First-principles data

Within ωB97M-V//ωB97X-D3(BJ), the gas-phase reaction HfCp2Cl2 + Si(OH)(NH2)3 → Hf(OSi(NH2)3)CpCl2 + CpH (second reactant: a molecular model of a silanol on nitride; surface modeled: silicon nitride) (remark: not checked against measurements; another of the model's groups binds in the highest saddle, which may lie too low) is found to have an activation enthalpy at 298 K (from separated reactants, singlet path) of 28.5 kJ/mol.
Within ωB97M-V//ωB97X-D3(BJ), the gas-phase reaction NH3 + SiH(OSiH3)3 → H2 + Si(NH2)(OSiH3)3 (second reactant: a molecular model of a hydride; surface modeled: silica) (remark: not checked against measurements) is found to have an activation enthalpy at 298 K (from separated reactants, singlet path) of 136.9 kJ/mol.
Within ωB97M-V//ωB97X-D3(BJ), the gas-phase reaction HfCl4 + Si(OCH3)(OSiH3)3 → Hf(CH3O)Cl3 + SiCl(OSiH3)3 (second reactant: a molecular model of a methoxy group; surface modeled: silica) (remark: not checked against measurements; the saddle lies below the separated products; another of the model's groups binds in the highest saddle, which may lie too low) is found to have an activation enthalpy at 298 K (from separated reactants, singlet path) of -8.2 kJ/mol.
the gas-phase reaction HfEt4 + H2S → HfEt3(SH) + C2H6 was studied in ωB97M(2)//PBE0-D3(BJ) (remark: not checked against measurements; the barrier from the reactants' complex may be much higher), where its activation enthalpy at 298 K (one step, from separated reactants) equals 8.3 kJ/mol.
the gas-phase reaction GaMe2Cl + H2O → GaMeCl(OH) + CH4 was studied in PBE0-D3(BJ) (remark: not checked against measurements; the barrier from the reactants' complex may be much higher), where its activation enthalpy at 298 K (one step, from separated reactants) equals 51.1 kJ/mol and its activation entropy at 298 K and 1 bar (one step, from separated reactants) equals -149 J/(mol K).
Within ωB97M(2)//ωB97M-V, the gas-phase reaction BH3 → BH + H2 (remark: not checked against measurements) is found to have an activation enthalpy at 298 K (one step) of 362.4 kJ/mol.
the gas-phase reaction Rh(C5Me5)(CO)2 + H2 → RhH(CO)2 + C5Me5H was studied in r2SCAN-D4//PBE0-D3(BJ) (remark: not checked against measurements; the saddle lies below the separated products; oxidative addition wasn't searched), where its activation enthalpy at 298 K (one step, from separated reactants) equals 144.0 kJ/mol.
Within PW6B95-D3(BJ)//ωB97X-D3(BJ), the protolytic elimination of CH₄ from Ga(CH₃)₃ + HCOOH to form Ga(HCOO)(CH₃)₂ in the gas phase (remark: the same calculation in ωB97M-V missed its lab check on activation energies) is found to have an activation enthalpy at 298 K (from separated reactants, singlet path) of -23.7 kJ/mol.
Within PBE0-D3(BJ)//ωB97X-D3(BJ), the abstraction reaction Ga(CH₃)₃ + H → Ga(CH₂)(CH₃)₂ + H₂ in the gas phase (remark: the same calculation in ωB97M-V missed its lab check on activation energies) is found to have an activation enthalpy at 298 K (from separated reactants, doublet path) of 18.8 kJ/mol.
the gas-phase reaction Pt(MeCp)Me3 + HF → PtMe3F + MeCpH was studied in ωB97M(2)//PBE0-D3(BJ) (remark: not checked against measurements; the saddle lies below the separated products; the barrier from the reactants' complex may be much higher), where its activation enthalpy at 298 K (one step, from separated reactants) equals 72.5 kJ/mol.
Within PW6B95-D3(BJ)//ωB97X-D3(BJ), the formation of W(SiH₃)(OH)F₄ from WOF₄ and SiH₄ via gas-phase addition (remark: not checked against measurements) is found to have an activation enthalpy at 298 K (from separated reactants, singlet path) of 202.9 kJ/mol.
the gas-phase protolysis Co(CH2CHCH2)(CO)3 + HCOOH → Co(HCOO)(CO)3 + CH3CHCH2 was studied in r2SCAN-D4//ωB97X-D3(BJ) (remark: the same calculation in ωB97M-V missed its lab check on activation energies), where its activation enthalpy at 298 K (from separated reactants, triplet path) equals 132.2 kJ/mol.
Within ωB97M-V//PBE0-D3(BJ), the gas-phase reaction Sc(Me-amd)3 → Sc(CH3NC(CH2)NCH3)(Me-amd) + HMe-amd (HMe-amd: N,N'-dimethylacetamidine, Me-amd: N,N'-dimethylacetamidinate) (remark: this method missed its lab check on main-group barriers; the saddle lies below the separated products) is found to have an activation enthalpy at 298 K (one step) of 173.1 kJ/mol.
Within r2SCAN-D4//PBE0-D3(BJ), the gas-phase reaction PH2(vinyl) → PH + C2H4 (remark: not checked against measurements; the saddle lies below the separated products; the products need a change of spin) is found to have an activation enthalpy at 298 K (one step) of 184.0 kJ/mol.
the reaction of CrO₂Cl₂ with Si₂H₆ to form CrO₂(SiH₃)Cl and SiH₃Cl in the gas phase was studied in r2SCAN-D4//ωB97X-D3(BJ) (remark: not checked against measurements), where its activation enthalpy at 298 K (from separated reactants, singlet path) equals 147.1 kJ/mol.
Within ωB97M-V//ωB97X-D3(BJ), the exchange reaction Si(CH₃)₄(g) + AlCl₃(g) → SiCl(CH₃)₃(g) + Al(CH₃)Cl₂(g) (remark: not checked against measurements) is found to have an activation enthalpy at 298 K (from separated reactants, singlet path) of 99.7 kJ/mol.